InGaZnO₄ in the amorphous state, O atom (bonded to 1 In, 1 Ga and 2 Zn; 3.22 Å from the defect) at an O vacancy holding one H (charge +1; as H on metal; the missing O was bonded to 1 In, 1 Ga and 1 Zn; nearest metals Ga at 1.7 Å, Zn at 2.1 Å, In at 2.3 Å, Zn at 2.8 Å and Zn at 3.0 Å) | r²SCAN (remark: not checked against measurements; a learned potential made the glass; without the cell's charged background, about 0.2 eV higher per unit of positive charge; with the core hole its sign may differ) | O 1s binding energy shift in the initial-state approximation, relative to the O mean in the pristine film 0.54 eV | initial-state O 1s core-level binding energy shift relative to the same atom in the defect-free structure -0.04 eV
AlN(0001), with NH2 on three in four of the top Al atoms and NH3 on the rest, reaction N-H* + MoO2Br2 → N-MoO2Br* + HBr, 1.00 nm² cell | HSE06-D3(BJ)//r2SCAN+rVV10 (remark: not checked against measurements; the polar slab has an unscreened field) | E(separated products) − E(separated reactants) 0.07 eV
Al/Sc-terminated Al₃Sc(111) with adsorbed AlH₂I | rev-vdW-DF2 (remark: some starts fell apart, so it may be short-lived) | minimum Al-Al bond length between adsorbate and surface 2.61 angstrom | minimum bond length from adsorbed-species aluminum to surface scandium 2.87 angstrom | minimum bond length from adsorbed-species hydrogen to surface aluminum 1.85 angstrom | minimum bond length from adsorbed-species hydrogen to surface scandium 2.10 angstrom | minimum bond length from adsorbed-species iodine to surface scandium 3.10 angstrom | longest intra-adsorbate Al-H bond length 1.88 angstrom
Mg_Mo defect 1.4 Å below the Mo(100) surface | BEEF-vdW on rescaled rev-vdW-DF2 geometries (remark: the same calculation in rev-vdW-DF2 missed its lab check on pure metals; reference state: run without spin, though it may be magnetic) | solute segregation energy (zero at the corresponding site 4.6 Å deep, negative where this site is more stable) -0.21 eV